| Formula | Case | Method | Remark | Desorption energy of the etch product [eV] |
|---|---|---|---|---|
| (10-14)-oriented MgCl2 surface | reaction Mg(N2H4)2* + 2 Cl* → Mg vacancy + MgCl2(N2H4)2(g) at a top Mg atom (originally bonded to 5 Cl), 1.56 nm² supercell | r2SCAN+rVV10 | not checked against measurements | 3.40 |
| (01-12)-oriented InF3 surface | reaction In(py)2* + 3 F* → In vacancy + InF3(py)2(g) (py = pyridine) at a top In atom (originally bonded to 6 F), 1.17 nm² supercell | ωB97M-V//r2SCAN+rVV10 | not checked against measurements; a state may be metastable; crowded by its periodic images | 4.06 |
| (001)-oriented CuCl2 surface | reaction CuBr2* → Cu vacancy + CuBr2(g) at a top Cu atom (originally bonded to 4 Cl), 1.67 nm² supercell | r2SCAN+rVV10 | not checked against measurements; a lower magnetic state may exist | 3.41 |
| surface-fluorinated rutile-type SnO2(110) with an areal F density of 9.3 nm⁻² | reaction Sn(hfac)* + 3 F* → Sn vacancy + SnF3(hfac)(g) at a top Sn atom (originally bonded to 5 O and 1 F), 1.29 nm² supercell | HSE06-D3(BJ)//r2SCAN+rVV10 | not checked against measurements; sensitive to the slab's thickness | 5.18 |
| (10-14)-oriented CoCl2 surface | reaction Co* + 2 Cl* → Co vacancy + CoCl2(g) at a top Co atom (originally bonded to 5 Cl), 1.49 nm² supercell | r2SCAN+rVV10 | not checked against measurements | 2.85 |
| amorphous Al2O3 with 7.2 F per nm² | reaction Al(Me2amd)2* + F* → Al vacancy + AlF(Me2amd)2(g) (Me2amd = N,N'-dimethylacetamidinate) at a top Al atom (originally bonded to 2 O and 2 F), 1.11 nm² cell | rev-vdW-DF2//r2SCAN+rVV10 | not checked against measurements; crowded by its periodic images; one patch of a glass that a learned potential made; the surface is metastable, as it has a lower form | 2.65 |
| chlorinated (-111)-oriented slab of monoclinic HfO2 with 9.2 × 10¹⁴ chlorine atoms per cm² | reaction HfBr4* → Hf vacancy + HfBr4(g) at a top Hf atom (originally bonded to 4 O and 3 Cl), 1.31 nm² supercell | rev-vdW-DF2//r2SCAN+rVV10 | not checked against measurements; includes the strain of a crowded layer; may include a rearrangement of the surface | 1.19 |
| clean Sc2O3(111), bixbyite (D5_3) structure | reaction Sc(HCOO)3* + 3 H* (on O) → Sc vacancy holding 3 H + Sc(HCOO)3(g) at a top Sc atom (originally bonded to 5 O), 1.67 nm² supercell | r2SCAN+rVV10 | not checked against measurements; a state may be metastable; the last uptake includes an O atom's return to its site | 4.99 |